formula	space group	case	theory	remark	result
ZrCoSi	#62	-	r2SCAN+rVV10	-	electronic density of states near the Fermi level (within about 0.4 eV) 0.652 states/eV per atom
ZrSnSe<sub>4</sub>	#11	Al atom occupying a Sn lattice site, 1 in every 6 substituted	r2SCAN+D3(BJ)	-	unit-cell parameter a 8.985 Å; cell length b 3.768 Å; unit-cell parameter c 9.094 Å; mean distance between the dopant and its 6 nearest neighbours 2.597 Å; ΔV/V (per-atom volumes) -2.088 %
D022 niobium trialuminide	#139	neutral Al-on-Nb antisite defect, 36-atom supercell	HSE	-	electronic density of states near the Fermi level (within about 0.4 eV) 0.185 states/eV per atom
Pd<sub>2</sub>Ni<sub>2</sub>GeSi	#99	neutral Ge-on-Pd antisite defect (next to 4 Ge, 4 Ni, 4 Pd and 1 Si), 24-atom host supercell, chemical potentials taken from the elemental phases	HSE	doubtful: it includes the strain energy of another functional's geometry	energy of formation 3.38 eV